Calculated properties

When Ca2PtGa12 (space group P4/mmm) is calculated with r²SCAN, the absorption cross section per unit volume of a small sphere in water from 400 to 700 nm is 11 μm²/μm³ and the absorption cross section per unit volume of a small sphere in water from 700 to 1350 nm is 4.5 μm²/μm³. When Nb₂Cr₃Al (space group R-3m, no. 166) is calculated with r²SCAN, the absorption cross section per unit volume of a small sphere in water from 400 to 700 nm is 10 μm²/μm³ and the absorption cross section per unit volume of a small sphere in water from 700 to 1350 nm is 3.4 μm²/μm³. When Nb₄RuPt₃ (space group Pmmm, no. 47) is calculated with r²SCAN, the absorption cross section per unit volume of a small sphere in water from 400 to 700 nm is 10 μm²/μm³ and the absorption cross section per unit volume of a small sphere in water from 700 to 1350 nm is 4.7 μm²/μm³. When MgAu₂Zn₂Ga₂ (space group C2/m, no. 12) is calculated with r²SCAN, the absorption cross section per unit volume of a small sphere in water from 400 to 700 nm is 10 μm²/μm³ and the absorption cross section per unit volume of a small sphere in water from 700 to 1350 nm is 4.9 μm²/μm³. We ran r²SCAN on RhIr₂Al₈ (space group Immm, no. 71) and found that its absorption cross section per unit volume of a small sphere in water from 400 to 700 nm is 13 μm²/μm³ and its absorption cross section per unit volume of a small sphere in water from 700 to 1350 nm is 5.8 μm²/μm³. When KRh₂Se₄ (space group P2/m, no. 10) is calculated with r2SCAN+rVV10, the absorption cross section per unit volume of a small sphere in water from 400 to 700 nm is 12 μm²/μm³ and the absorption cross section per unit volume of a small sphere in water from 700 to 1350 nm is 2.7 μm²/μm³. We ran r²SCAN on SrRhAsF (space group P4/nmm, no. 129) and found that its absorption cross section per unit volume of a small sphere in water from 400 to 700 nm is 14 μm²/μm³ and its absorption cross section per unit volume of a small sphere in water from 700 to 1350 nm is 11 μm²/μm³. We ran r2SCAN+rVV10 on Y₃Ag₃SnSe₈ (space group R-3m, no. 166) and found that its absorption cross section per unit volume of a small sphere in water from 400 to 700 nm is 4.2 μm²/μm³ and its absorption cross section per unit volume of a small sphere in water from 700 to 1350 nm is 0.88 μm²/μm³. We ran r²SCAN on NbCo₅ (space group F-43m, no. 216) and found that its absorption cross section per unit volume of a small sphere in water from 400 to 700 nm is 11 μm²/μm³ and its absorption cross section per unit volume of a small sphere in water from 700 to 1350 nm is 4.0 μm²/μm³. We ran r²SCAN on Ti₄GaSiN₂ (space group P-6m2, no. 187) and found that its absorption cross section per unit volume of a small sphere in water from 400 to 700 nm is 15 μm²/μm³ and its absorption cross section per unit volume of a small sphere in water from 700 to 1350 nm is 5.6 μm²/μm³. When Ca₂AuIn₃ (space group Pmm2, no. 25) is calculated with r²SCAN, the absorption cross section per unit volume of a small sphere in water from 400 to 700 nm is 24 μm²/μm³ and the absorption cross section per unit volume of a small sphere in water from 700 to 1350 nm is 3.4 μm²/μm³. We ran r²SCAN on FeRhPt₂ (space group P4/mmm, no. 123) and found that its absorption cross section per unit volume of a small sphere in water from 400 to 700 nm is 10 μm²/μm³ and its absorption cross section per unit volume of a small sphere in water from 700 to 1350 nm is 3.2 μm²/μm³.